* orthorhombic NiCoSi2 in Pmn21, (001)-plane biaxial strain: +2%: GFN1-xTB (tight binding) volume 13.1 Å³/atom